At the r2SCAN level, NaNdSe<sub>2</sub> (R-3m) (remark: doubtful: the cell isn't fully relaxed) shows a volume of 27.2 Å³/atom.